Crystal  Symmetry  Case  Functional  Remark  Result
hexagonal intermetallic ZrScHg6  P-6m2  neutral zirconium antisite on the mercury site (site 1 of 2), 24-atom cell  vdW-DF  -  density of states N(E) averaged over approximately E_F ± 0.4 eV 0.655 states/eV per atom
tetragonal intermetallic Fe4Co  I4/m  -  GGA-PBE  -  density of states N(E) averaged over approximately E_F ± 0.4 eV 0.697 states/eV per atom; spin polarization around the Fermi energy -1.61 %; maximum site-projected spin moment 2.550 μ_B
Ni2Al3In3  P2/m  -  LDA  -  density of states N(E) averaged over approximately E_F ± 0.4 eV 0.406 states/eV per atom
trigonal CN2Nb2Ta  P3m1  -  GGA-PBEsol  -  density of states N(E) averaged over approximately E_F ± 0.4 eV 0.381 states/eV per atom
orthorhombic niobium tungsten selenide (NbWSe4)  Pmmn  neutral tungsten antisite on the niobium site, 24-atom cell  LDA  doubtful  density of states N(E) averaged over approximately E_F ± 0.4 eV 0.381 states/eV per atom
monoclinic hafnium tantalum niobium carbide (Hf2TaNbC4)  C2/m  -  GGA-PBE  -  density of states N(E) averaged over approximately E_F ± 0.4 eV 0.294 states/eV per atom
hexagonal manganese phosphide (Mn2P)  P-62m  substitutional sulfur on the phosphorus site (site 2 of 2), 1 in 9  GGA-PBEsol  -  density of states N(E) averaged over approximately E_F ± 0.4 eV 0.937 states/eV per atom; spin polarization around the Fermi energy 7.86 %; net spin magnetic moment per cell 27.29 μ_B; maximum site-projected spin moment 2.510 μ_B
Ge  Ia-3  As substituting for Ge, 1 in 32  GGA-PBEsol  -  density of states N(E) averaged over approximately E_F ± 0.4 eV 0.279 states/eV per atom
trigonal intermetallic NiCuAl3  P3m1  -  GGA-PBEsol  -  density of states N(E) averaged over approximately E_F ± 0.4 eV 0.212 states/eV per atom
rhombohedral hafnium titanium niobium nitride (Hf2Ti2NbN5)  R3m  substitutional tantalum on the niobium site, 1 in 4  GGA-PBEsol  -  density of states N(E) averaged over approximately E_F ± 0.4 eV 0.380 states/eV per atom
monoclinic intermetallic Ir2Co3  C2/m  -  RPBE  -  density of states N(E) averaged over approximately E_F ± 0.4 eV 1.290 states/eV per atom; spin polarization around the Fermi energy -22.60 %; maximum site-projected spin moment 1.700 μ_B
orthorhombic ruthenium boride (RuB2)  Pmmn  -  r²SCAN  -  density of states N(E) averaged over approximately E_F ± 0.4 eV 0.216 states/eV per atom